[rMS-RPBEl] MgY2HfO6 (R3, #146), Se incorporated on the O sublattice (Se_O) (site 1 of 2), substitution level 1/24 (remark: doubtful: it includes the strain energy of another functional's geometry): substitution energy = 5.08 eV
[MS-PBEl] NiAs-type SnCu (P6_3/mmc, #194), Au incorporated on the Sn sublattice (Au_Sn), substitution level 1/16: density of states N(E) averaged over approximately EF ± 0.4 eV = 0.315 states/eV per atom
[r²SCAN] PdAu4In (C2/m), neutral In vacancy, 36-atom cell: average outward breathing displacement of the defect's nearest neighbours = -0.053 Å, maximum host-atom displacement = 0.096 Å
[GGA-PBEsol] U2Co2Al (P4/mbm, #127), (100) surface, film 3.5 angstroms in thickness: density of states N(E) averaged over approximately EF ± 0.2 eV = 2.007 states/eV per atom, spin polarisation near the Fermi level = 27.26 %, maximum local spin moment = 0.699 μ_B
[r²SCAN] ScRh4 (I4/m, #87), (110) surface, film 4.3 angstroms in thickness: specific surface energy = 2.36 J/m²
[HSE] In3Sn (I4/mmm, #139) (remark: doubtful): density of states N(E) averaged over approximately EF ± 0.4 eV = 0.351 states/eV per atom
[r2SCAN+SOC] Sc2PdAu (P4/mmm): average electron speed at the Fermi level = 5.746 10⁵ m/s
[r²SCAN] FePd2O6 (P-31m, #162), two-dimensional crystal, 1L nanosheet: workfunction = 7.21 eV
[vdW-DF2] ordered Mg0.5Cd0.5S (P-4m2, #115), Cu incorporated on the Mg sublattice (Cu_Mg), substitution level 1/8: net magnetic moment of the simulation cell (spin only) = 1 μ_B, maximum local spin moment = 0.339 μ_B
[PET-MAD-S 1.6 (machine-learned potential)] Mg3Ag3Zn2 (P-1), Pd substituting for Ag (8-fold site), 1 in 12: substitution energy = -1.11 eV
[GGA-PBEsol] VFeRh14 (P4/mmm, #123): density of states N(E) averaged over approximately EF ± 0.4 eV = 1.195 states/eV per atom, spin polarisation near the Fermi level = 3.64 %, maximum local spin moment = 2.811 μ_B
[MACE-MPA-0 (machine-learned potential)] Hf2NiAl3 (P63/mmc), Mo substituting for Hf, 1 in 12: substitution energy = 0.43 eV